Calculated properties

crystal & symmetry & system & theory & result \\
\hline
LaRhGe$_{2}$ & Cmcm & (131) surface & r²SCAN & surface energy 1.06 J/m2 \\
ThPtSn & F$\bar{4}$3m & - & r2SCAN+rVV10 & calculated band gap E$_{g}$ 0.87 eV \\
YTaON$_{2}$ & Cc & - & r²SCAN & density 8.24 g/cc; formation energy with respect to competing phases 34 meV/atom; E$_{coh}$ per atom 7.11 eV/atom \\
CoBe$_{3}$Al$_{2}$ & P4$_{3}$32 & - & r²SCAN & net magnetization 0.00 μB/atom \\
Pt$_{2}$Al & Fm$\bar{3}$m & (210) surface & PBE & surface energy 1.59 J/m2 \\
Cr3+-doped Cs$_{2}$KInF$_{6}$ compressed to 2 GPa & - & - & VASP and PySCF (embedded CASSCF) & E(²E_g) 2.445 eV; ⁴T_2 Stokes shift 0.328 eV; E$_{em}$ 1.417 eV \\
CH$_{3}$SH at a Ge dimer site on +1%-strained Ge(100) & - & - & CCSD(T) embedded in MP2 & molecular adsorption energy (positive if bound) 0.799 eV; hydrogen transfer barrier 0.209 eV; dissociative binding energy 2.30 eV; energy of the intact adsorbate relative to the dissociated state 1.50 eV \\
Sc2S3-type Lu$_{2}$Se$_{3}$ & - & - & r2SCAN+rVV10 & density 7.35 g/cc; formation energy with respect to competing phases -129 meV/atom; E$_{coh}$ per atom 5.55 eV/atom \\
Σ7(21$\bar{3}$0) GB in Ru with co-segregated B and Y & - & - & our DFT code (PBE) & boundary energy σ$_{GB}$ -0.740 J/m2; embrittlement energy 0.668 eV per solute; grain boundary expansion 1.14 angstrom \\
PbVO3Cl & P21/c & no spin & r2SCAN+rVV10 & formation energy per atom -2.04 eV/atom \\
Hf$_{2}$ZrP$_{2}$S & P$\bar{3}$m1 & - & the learned potential PET-MAD, at its own relaxed structure and not DFT's & volume of the structure optimised with an ML potential alone 18.10 Å^3/atom; formation energy from geometry optimization with a machine learning interatomic potential alone -1.462 eV/atom; distance to the convex hull for the structure optimised solely with a machine-learnt potential 118 meV/atom \\
Cs$_{2}$SeS & Imm2 & - & r2SCAN+rVV10 & formation energy per atom -1.13 eV/atom \\